SevenNet-0 (machine-learned potential) predicts that hexagonal GaInO3 (space group P6_3/mmc, hexagonal) has a formation energy of -1.76 eV/atom.

MACE-MPA-0 (machine-learned potential) gives Cu2Li3Cl5 (space group C2/m, monoclinic) a formation energy of -1.31 eV/atom.